DFT (PBEsol) gives Ni2Cu in P2/m a volume of 10.7 Å³/atom.